Calculated properties

| formula | case | method | remark | thermodynamic threshold energy at 0 K [eV] |
|---|---|---|---|---|
| the gas-phase ion-pair formation e⁻ + GeOBr → GeBr⁺ + O⁻ + e⁻ | - | ωB97M-V//ωB97X-D3(BJ) | not checked against measurements | 9.76 |
| CO⁺ + RuH + 2e⁻ fragmentation channel of gas-phase RuH(CO) under electron impact | - | B2GP-PLYP-D3(BJ)//ωB97X-D3(BJ) | not checked against measurements | 16.40 |
| gas-phase dissociative ionization e⁻ + SiHMe(OEt)2 → SiH(OEt)2 + CH3⁺ + 2 e⁻ | - | ωB97M-V//ωB97X-D3(BJ) | not checked against measurements | 13.86 |
| the gas-phase ion-pair formation e⁻ + AsH2(OEt) → AsH2⁻ + OEt⁺ (rearranged) + e⁻ | - | B2GP-PLYP-D3(BJ)//ωB97X-D3(BJ) | not checked against measurements | 8.01 |
| gas-phase dissociative electron attachment e⁻ + GaMe(NCO) → GaMe + NCO⁻ | - | ωB97M-V//ωB97X-D3(BJ) | not checked against measurements | -0.68 |
| gas-phase dissociative ionization e⁻ + BF3(py) → BF3 + pyridine⁺ + 2 e⁻ | py: pyridine | r2SCAN-D4//ωB97X-D3(BJ) | not checked against measurements | 9.86 |
| gas-phase ion-pair dissociation e⁻ + POI2 → POI⁺ + I⁻ + e⁻ | - | PBE0-D3(BJ)//ωB97X-D3(BJ) | not checked against measurements | 7.61 |
| the gas-phase dissociative ionization e⁻ + FeCp → Fe + Cp⁺ + 2 e⁻ | - | r2SCAN-D4//ωB97X-D3(BJ) | not checked against measurements; a ground state's spin is unsure | 11.09 |
| electron-impact cracking of WF2 gas to WF⁺ + F + 2e⁻ | - | PBE0-D3(BJ)//ωB97X-D3(BJ) | not checked against measurements; a ground state's spin is unsure | 14.10 |
| gas-phase ion-pair dissociation e⁻ + AlF2I → AlF2⁺ + I⁻ + e⁻ | - | r2SCAN-D4//ωB97X-D3(BJ) | not checked against measurements | 9.20 |
| gas-phase reaction e + CuF → F⁺ + Cu + 2e | - | PBE0-D3(BJ)//ωB97X-D3(BJ) | not checked against measurements | 21.37 |
| gas-phase dissociative ionization e⁻ + GaHMe → GaMe⁺ + H + 2 e⁻ | - | r2SCAN-D4//ωB97X-D3(BJ) | not checked against measurements | 9.48 |
| gas-phase dissociative electron attachment e⁻ + HfCl4(thf) → HfCl3(thf)⁻ + Cl | thf: tetrahydrofuran | r2SCAN-D4//ωB97X-D3(BJ) | not checked against measurements | 4.63 |
| the gas-phase dissociative electron attachment e⁻ + SCl2 → SCl⁻ + Cl | - | r2SCAN-D4//ωB97X-D3(BJ) | not checked against measurements | 0.25 |
| the gas-phase dissociative electron attachment e⁻ + AlMe(OEt) → AlMe + OEt⁻ | - | B2GP-PLYP-D3(BJ)//ωB97X-D3(BJ) | not checked against measurements | 1.81 |
| BiCl⁻ formation by electron attachment to gas-phase BiOCl with loss of a neutral oxygen atom | - | PBE0-D3(BJ)//ωB97X-D3(BJ) | not checked against measurements | 1.60 |
| electron-attachment-induced cleavage of vapor-phase SiH3SiH into neutral Si(SiH3) and the atomic hydrogen anion | - | ωB97M-V//ωB97X-D3(BJ) | not checked against measurements | 2.47 |
| the gas-phase dissociative ionization e⁻ + BMe(OtBu) → B(OtBu)⁺ (as loosely held pieces) + CH3 + 2 e⁻ | - | ωB97M-V//ωB97X-D3(BJ) | not checked against measurements | 10.48 |
| the gas-phase dissociative electron attachment e⁻ + Al(tBu)Cl2 → Al(tBu)Cl + Cl⁻ | - | PBE0-D3(BJ)//ωB97X-D3(BJ) | not checked against measurements | 1.39 |
| gas-phase dissociative ionization e⁻ + ZnMe(O2CH) → ZnMe⁺ + O2CH + 2 e⁻ | - | CCSD(T)//ωB97X-D3(BJ) | not checked against measurements | 12.16 |
| Li(OH)(g) + e⁻ → Li(g) + OH⁻(g) | - | PBE0-D3(BJ)//ωB97X-D3(BJ) | not checked against measurements | 2.52 |
| the gas-phase dissociative ionization e⁻ + MnCp(NH2) → MnCp + NH2⁺ + 2 e⁻ | - | B2GP-PLYP-D3(BJ)//ωB97X-D3(BJ) | not checked against measurements | 14.32 |
| gas-phase dissociative electron attachment e⁻ + SeCl(OiPr) → SeCl⁻ + OiPr | - | r2SCAN-D4//ωB97X-D3(BJ) | not checked against measurements | -0.06 |
| F⁻ + CF3CHCF channel in DEA to gaseous CF3CH=CF2 | parent molecule: 1,1,3,3,3-pentafluoropropene | PBE0-D3(BJ)//ωB97X-D3(BJ) | not checked against measurements | 2.18 |
| gas-phase ion-pair dissociation e⁻ + SnH2F2 → SnHF2⁺ + H⁻ + e⁻ | - | CCSD(T)//ωB97X-D3(BJ) | not checked against measurements | 11.33 |
| NCO⁺ + MoF5 + 2e⁻ fragmentation channel of gas-phase MoF5(NCO) under electron impact | - | r2SCAN-D4//ωB97X-D3(BJ) | not checked against measurements | 14.57 |
| the gas-phase dissociative electron attachment e⁻ + VO(OMe)2 → V(OMe)2 + O⁻ | - | PBE0-D3(BJ)//ωB97X-D3(BJ) | not checked against measurements | 4.31 |
| gas-phase dissociative ionization e⁻ + Mo(O)Me → MoO + CH3⁺ + 2 e⁻ | - | B2GP-PLYP-D3(BJ)//ωB97X-D3(BJ) | not checked against measurements | 12.66 |
| the gas-phase dissociative electron attachment e⁻ + BCl2(O2CH) → BCl2⁻ + O2CH | - | PBE0-D3(BJ)//ωB97X-D3(BJ) | not checked against measurements | 4.19 |
| gas-phase reaction e + WFCl3 → WFCl2 + Cl⁺ + 2e | - | B2GP-PLYP-D3(BJ)//ωB97X-D3(BJ) | not checked against measurements | 16.74 |
| gas-phase dissociative ionization e⁻ + PCl2(OEt) → PCl2⁺ + OEt + 2 e⁻ | - | r2SCAN-D4//ωB97X-D3(BJ) | not checked against measurements; a structure keeps a stray imaginary mode | 12.14 |
| the gas-phase dissociative ionization e⁻ + ZnCl2(NCMe) → ZnCl(NCMe)⁺ + Cl + 2 e⁻ | NCMe: acetonitrile | PBE0-D3(BJ)//ωB97X-D3(BJ) | not checked against measurements | 10.33 |